Computed values

B2GP-PLYP-D3(BJ)//ωB97X-D3(BJ) gives gaseous BMe3(AsH3) (name: (arsine)trimethylboron) (remark: not checked against measurements) a vertical ionisation energy (VIE) of 10.12 eV, an adiabatic ionization potential of 8.90 eV, an AEA (anion consists of loosely bound fragments) of 0.23 eV and an E(neutral) − E(anion) at the optimised anion geometry (weakly bound fragments) of 2.28 eV.

ωB97M(2)//PBE0-D3(BJ) gives the gas-phase reaction Li(OMe) → LiH + HCHO (remark: not checked against measurements; the saddle lies below the separated products) a Δ‡H at 298 K (one step) of 164.7 kJ/mol.